DFT results

crystal; symmetry; theory; mixing enthalpy with respect to P-4m2 Li2MgCdBi2 and P-4m2 Li2MgCdSb2 [meV atom⁻¹]
Li2MgCdBiSb; Pmm2; r²SCAN+D3(BJ); 2.396